First-principles data

[B2GP-PLYP-D3(BJ)//ωB97X-D3(BJ)] gas-phase DEA process e⁻ + Cu(OAc) → Cu + OAc⁻ (remark: not checked against measurements): 0 K thermochemical threshold energy = 0.25 eV
[PBE0-D3(BJ)//ωB97X-D3(BJ)] gas-phase electron-impact dissociative ionization BOF2 + e⁻ → O⁺ + BF2 + 2e⁻ (remark: not checked against measurements): 0 K thermochemical threshold energy = 19.47 eV
[ωB97M-V//ωB97X-D3(BJ)] loss of Cl⁻ from AlCl(NiPr2) on gas-phase electron attachment to leave neutral Al(NiPr2) (remark: not checked against measurements): 0 K thermochemical threshold energy = -0.40 eV
[r2SCAN-D4//ωB97X-D3(BJ)] dissociative electron ionisation of an isolated CHBrI molecule into CHBr⁺, atomic iodine and 2 outgoing electrons (remark: not checked against measurements): 0 K thermochemical threshold energy = 11.46 eV
[PBE0-D3(BJ)//ωB97X-D3(BJ)] gas-phase electron-impact dissociative ionization VOCl2 + e⁻ → O⁺ + VCl2 + 2e⁻ (remark: not checked against measurements): 0 K thermochemical threshold energy = 19.33 eV
[r2SCAN-D4//ωB97X-D3(BJ)] gas-phase dissociative ionization e⁻ + TeMe(CF3) → TeMe⁺ + CF3 + 2 e⁻ (remark: not checked against measurements): 0 K thermochemical threshold energy = 10.40 eV
[B2GP-PLYP-D3(BJ)//ωB97X-D3(BJ)] reaction CF3CH2CF3(g) + e⁻ → CF3CH2(g) + CF3⁺(g) + 2e⁻, parent molecule: 1,1,1,3,3,3-hexafluoropropane (remark: this method's mean absolute error is over its lab check's limit): 0 K thermochemical threshold energy = 13.13 eV
[PBE0-D3(BJ)//ωB97X-D3(BJ)] gas-phase dissociative electron attachment e⁻ + Br2 → Br⁻ + Br, parent molecule: bromine (remark: not checked against measurements): 0 K thermochemical threshold energy = -1.29 eV
[PBE0-D3(BJ)//ωB97X-D3(BJ)] gas-phase dissociative ionization e⁻ + SeMe(NCO) → Se(NCO)⁺ + CH3 + 2 e⁻ (remark: not checked against measurements): 0 K thermochemical threshold energy = 11.55 eV
[ωB97M-V//ωB97X-D3(BJ)] loss of I⁻ from ZrI4 on gas-phase electron attachment to leave neutral ZrI3 (remark: not checked against measurements): 0 K thermochemical threshold energy = 0.28 eV
[PBE0-D3(BJ)//ωB97X-D3(BJ)] gas-phase ion-pair formation e⁻ + HfCp2Cl → HfCpCl⁺ + Cp⁻ + e⁻ (remark: not checked against measurements): 0 K thermochemical threshold energy = 9.23 eV
[PBE0-D3(BJ)//ωB97X-D3(BJ)] gas-phase dissociative electron attachment e⁻ + Pd(acac) → Pd⁻ + acac, acac: acetylacetonato (remark: not checked against measurements): 0 K thermochemical threshold energy = 2.05 eV